DFT results

r²SCAN predicts that La3RhSn (Amm2) has a ⟨q_Bader⟩(La) of 1.18 e, a ⟨q_Bader⟩(Rh) of -1.62 e and a ⟨q_Bader⟩(Sn) of -1.91 e.
r²SCAN predicts that CaScTiIr2 (I-4m2) has a ⟨q_Bader⟩(Ca) of 1.41 e, a ⟨q_Bader⟩(Sc) of 1.48 e, a ⟨q_Bader⟩(Ti) of 1.32 e and a ⟨q_Bader⟩(Ir) of -2.10 e.